Calculated properties

[HSE06] Hf0.75Zr0.25O2:Sr (6.25 cat%) in the monoclinic P21/c phase with compensating V_O on 3.12% of sites, stress-free, Hf23Zr7Sr2O62 SQS supercell, one configuration (remark: not checked against measurements): shortest pseudocubic lattice parameter = 5.143 Å, intermediate edge length of the pseudocubic cell = 5.221 Å, longest pseudocubic lattice parameter = 5.323 Å
[LDA] tetragonal (P42/nmc) Hf0.5Zr0.5O2 with Sr on 6.25% of the cation sites and compensating vacancies on 3.12% of the O sites, clamped to the polar phase's (111) plane at +2% biaxial strain, in its own lowest orientation, one quasi-random Hf15Zr15Sr2O62 cell (remark: not checked against measurements; the tetragonal cell is distorted, and is tetragonal only on average): shortest pseudocubic lattice parameter = 5.070 Å, intermediate edge length of the pseudocubic cell = 5.129 Å, longest pseudocubic lattice parameter = 5.130 Å
[LDA] tetragonal (P42/nmc) Hf0.5Zr0.5O2 with Gd on 6.25% of the cation sites and compensating vacancies on 1.56% of the O sites, stress-free, one quasi-random Hf15Zr15Gd2O63 cell (remark: not checked against measurements): shortest pseudocubic lattice parameter = 5.040 Å, intermediate edge length of the pseudocubic cell = 5.056 Å, longest pseudocubic lattice parameter = 5.087 Å
[GGA-PBEsol] antipolar Pbca-HfO2 with 6.25% of the host cations replaced by scandium and 6.25% by tantalum, stress-free, Hf28Sc2Ta2O64 SQS supercell, one configuration (remark: not checked against measurements): shortest pseudocubic lattice parameter = 4.979 Å, intermediate edge length of the pseudocubic cell = 5.037 Å, longest pseudocubic lattice parameter = 5.207 Å
[LDA] antipolar orthorhombic (Pbca) Hf0.5Zr0.5O2 with Lu on 6.25% of the cation sites and compensating vacancies on 1.56% of the O sites, stress-free, one quasi-random Hf15Zr15Lu2O63 cell (remark: not checked against measurements): shortest pseudocubic lattice parameter = 4.979 Å, intermediate edge length of the pseudocubic cell = 5.039 Å, longest pseudocubic lattice parameter = 5.199 Å
[GGA-PBEsol] centrosymmetric orthorhombic (Pbcn) Hf0.5Zr0.5O2 with Ce dopants on 6.25% of the metal sites, lattice-matched to the polar phase's (111) plane under +3% biaxial strain, own minimum-energy orientation, cation disorder from a single Hf15Zr15Ce2O64 SQS (remark: not checked against measurements): shortest pseudocubic lattice parameter = 5.071 Å, intermediate edge length of the pseudocubic cell = 5.230 Å, longest pseudocubic lattice parameter = 5.570 Å
[r2SCAN+rVV10] antipolar orthorhombic (Pbca) HfO2 with Sr on 3.12% of the cation sites and compensating vacancies on 1.56% of the O sites, clamped to the polar phase's (111) plane at 0% biaxial strain, in its own lowest orientation, one quasi-random Hf31SrO63 cell (remark: not checked against measurements): shortest pseudocubic lattice parameter = 5.013 Å, intermediate edge length of the pseudocubic cell = 5.073 Å, longest pseudocubic lattice parameter = 5.240 Å
[r²SCAN] HfO2:Ti (25 cat%) in the monoclinic P21/c phase, stress-free, Hf24Ti8O64 SQS supercell, one configuration (remark: not checked against measurements): shortest pseudocubic lattice parameter = 5.041 Å, intermediate edge length of the pseudocubic cell = 5.109 Å, longest pseudocubic lattice parameter = 5.257 Å